Calculated properties

crystal, system, functional, Sn-O WBO (bond to leaving group), intrinsic atomic orbital (IAO) charge on the Sn center [e], net atomic charge of the leaving O from IAO population analysis [e], Wiberg bond index of the forming Sn–O bond
"first transition state, in water, for H2O2 cleaving the Sn-O bond of Sn(OH)F2-OSn(OH)3 (cluster representation of SnO2) without breaking its own O-O bond", "3 further explicit waters, etchant at 1 mol/L, a path on which the metal first binds the new group; at this point: Sn-O forms", ωB97M-V/SMD//B3LYP-D4, 0.45, 2.07, -0.85, 0.04